First-principles data

compound; symmetry; case; theory; remark; result
HfZrO4; Pc, no. 7; nitrogen-for-oxygen substitution, O site, 2 Hf + 1 Zr neighbours at a mean 2.11 Å, net moment 1 μB at charge +2 and 0 μB at charge +1, metastable form at charge +1; HISS; such values missed their lab check; photoluminescence linewidth at 0 K for recombination of a conduction-band electron with the defect in charge state +2 0.57 eV
AlN; -; chromium-for-aluminum substitution, spin magnetic moments of 4 and 5 μB in charge states -1 and -2, respectively; r²SCAN; such values missed their lab check; spectral width of the emission at T = 0 K (h⁺ capture, initial q = -2) 0.50 eV
alpha-quartz SiO2; P3_221, no. 154; complex formed by fluorine in an interstitial position and a hafnium-for-silicon substitution, spin-polarized, total moment 1 μB at charge state 0 and 0 μB at charge state -1, not the lowest-energy structure but a metastable one at charge state 0; HSE; such values missed their lab check; photoluminescence linewidth at 0 K for recombination of a conduction-band electron with the defect in charge state 0 0.81 eV
hexagonal BN; -; oxygen-for-nitrogen substitution, spin magnetic moments of 0 and 1 μB in charge states +1 and 0, respectively; DD-r2SCAN; such values missed their lab check; spectral width of the emission at T = 0 K (h⁺ capture, initial q = 0) 0.80 eV
baddeleyite (ZrO2); -; nitrogen-for-oxygen substitution, O site with 3 Zr ligands, mean bond length 2.09 Å, net spin moment 1 μB when the charge is +2 and 0 μB when it is +1, metastable geometry at charge +1; HISS; "it has rearranged away from the named sites; one charge is never the lowest (negative U); the host also self-traps holes; such values missed their lab check"; spectral width of the emission at T = 0 K (h⁺ capture, initial q = +1) 0.62 eV
monoclinic HfO2; P21/c; Sr on Hf's site next to interstitial Li, net spin 1 μB at charge 0 and 0 μB at charge -1, in a metastable form at charge -1; HISS; "one charge is never the lowest (negative U); such values missed their lab check"; photoluminescence linewidth at 0 K for recombination of a conduction-band electron with the defect in charge state 0 0.59 eV
beta-Ga2O3; C2/m; Be on Ga's site next to a vacancy of O, on the Ga site with 4 O neighbours at a mean 1.84 Å and the O site with 3 Ga neighbours at a mean 1.91 Å, net spin 1 μB at charge 0 and 0 μB at charge -1, in a metastable form at charge -1; HSE; "one charge is never the lowest (negative U); the host also self-traps holes; such values missed their lab check"; spectral width of the emission at T = 0 K (h⁺ capture, initial q = -1) 0.55 eV
anatase TiO2; I41/amd; Cr on Ti's site, net spin 2 μB at charge 0 and 3 μB at charge -1; HISS; such values missed their lab check; photoluminescence linewidth at 0 K for recombination of a conduction-band electron with the defect in charge state 0 0.69 eV